Simulation summary

At the optB88-vdW//r2SCAN+rVV10 level, the reaction Si-H* + Ru(tmm)(CO)3 → Si-Ru(CO)3(tmm·H)* (Ru(tmm)(CO)3 = tricarbonyl(trimethylenemethane)ruthenium) on H/4H-SiC(0001) (one H on every first-layer Si) (0.98 nm² cell) (remark: r2SCAN+rVV10 missed its lab check on barriers; on the hexagonally stacked one of this polytype's two terraces) shows an activation barrier (from the adsorbed state) of 2.08 eV and a transition-state energy (relative to the separated reactants) of 1.62 eV.